DFT results

- trigonal HgBi2 in P-3m1: DFT-HSE06 electronic DOS in a window of about ±0.2 eV centered on the Fermi energy 0.239 states/eV per atom
- tetragonal Mn5FeNi4 in P4/m, neutral Mn_{Ni} defect, 30-atom simulation cell: DFT-HSE06 net spin magnetic moment per cell 80 μB, maximum spin magnetic moment on a single atom 3.957 μB
- trigonal Hf2TaS4Se2 in P3m1, neutral Ta_{Hf} defect (next to 6 S), 36-atom host supercell, chemical potentials taken from the elemental phases: PET-OMAD-S (machine-learned potential) (remark: doubtful: it includes the strain energy of another functional's geometry) E_form 1.9 eV
- SiN2 in Pa-3, Sb substituting for Si, 1 in 8: DFT-r2SCAN net spin magnetic moment per cell 0.999 μB, maximum spin magnetic moment on a single atom 0.238 μB